Computed values

α-cristobalite SiO2(101) with 4.9 Q3 silanols per nm², etch step (*O)2SiF2 + HF(g) + HF(g) → (*O)SiF3 + *OH + HF(g) (HF breaking the Si-O back bond, with a second HF as the proton's relay; once the site has reacted with 1 HF), surface area of 1.63 nm² per cell | ωB97M-V//r²SCAN+rVV10 with a CCSD(T) cluster correction (remark: r2SCAN+rVV10 missed its lab check on barriers; a higher saddle may lie on the way) | intrinsic barrier from the adsorbed state: 1.65 eV | transition-state energy vs. reactants at infinite separation: 0.45 eV | reverse activation energy from the adsorbed products: 1.22 eV